[r²SCAN] AsKLiNaS4 (space group I-4, no. 82): hole effective mass (harmonic mean over directions) = 1.857 m_e, highest zone-center phonon frequency of the computed cell = 407.0 cm-1, ΔE_mix vs. I-42m KNa2AsS4 and I-42m KLi2AsS4 = -9.525 meV/atom
[PBEsol] rubidium dibromoiodide (space group P6_3/mmc, no. 194) (remark: doubtful): hole effective mass (harmonic mean over directions) = 1.902 m_e
[r²SCAN] Li2AlGaS3Se (space group P1): hole effective mass (harmonic mean over directions) = 0.692 m_e, highest zone-center phonon frequency of the computed cell = 433.4 cm-1, ΔE_mix vs. C2 Li2Ga2S3Se and C2 Li2Al2S3Se = 0.824 meV/atom
[LDA] H2O2SSc2Se (space group Pm, no. 6) (remark: doubtful): hole effective mass (harmonic mean over directions) = 0.690 m_e
[GLLB-SC] CaCl6Zr (space group Fm-3m, no. 225) (remark: doubtful): hole effective mass (harmonic mean over directions) = 2.259 m_e
[WC] ordered In0.8Al0.2P (space group I-4m2, no. 119): hole effective mass (harmonic mean over directions) = 0.175 m_e
[MS1] AsBa2PZn (space group Ima2, no. 46): hole effective mass (harmonic mean over directions) = 0.490 m_e, ΔE_mix vs. Ibam Ba2ZnAs2 and Ibam Ba2ZnP2 = 2.888 meV/atom
[rSCAN] Br2O2SSr4 (space group C2/m, no. 12) (remark: doubtful): hole effective mass (harmonic mean over directions) = 1.256 m_e